Calculated properties

Nb2WReSe8 (#25), Ta-for-Re substitution, 1 in 4 by HSE06+D3(BJ) → density of states within about 0.4 eV of the Fermi level 0.169 states/eV per atom, largest spin moment on one atom 0.549 μB
HfNi2Si3 (#12), neutral native Hf interstitial, 48-atom cell by r2SCAN meta-GGA → largest shift of a host atom 0.389 Å
Ga7AlAsSb7 (#160), neutral Al-on-Ga antisite (site 2 of 7), 48-atom cell by r²SCANh → calculated gap between filled and empty levels 0.162 eV
BaSr2Pd (Cmcm), (001) surface, 10.4 Å film by WC → work function 2.48 eV